Calculations on the reaction Ge-S + H2 → Ge-H + H-S of one molecule with one Ge-S bond in GeS2 in non-crystalline form (at one 2.33 Å bond picked for a low transition state, with the attacked Ge bonded to 4 S, and the leaving S to 3 Ge at angles of 76° and 81° to the bond, before the molecule comes) with r²SCAN+rVV10 (remark: a learned potential made the glass) yield a QTAIM charge of the attacked Ge center of 1.39 e and a q_Bader(leaving S) of -0.70 e.